| compound | space group | functional | calculated band-gap energy [eV] |
|---|---|---|---|
| Li2EuGeO2S2 | C2, No. 5 | DFT-HSE06 | 2.72 |
| Na4FeH6 | P4/mnc, No. 128 | DFT-HSE06 | 3.33 |
| BaGa4Sb2O12 | I4/m | DFT-HSE06 | 4.52 |
| Li2CeFeH8 | P2/m, No. 10 | DFT-HSE06 | 1.53 |
| Rb2PbF4 | Pbam | DFT-HSE06 | 4.97 |
| Pt2CuAl | I4/mmm, No. 139 | DFT-r2SCAN | 0.00 |
| Mg2NbBO6 | Pnma, No. 62 | DFT-HSE06 | 5.33 |
| Ti4InC2Te | P-6m2, No. 187 | DFT-r2SCAN | 0.00 |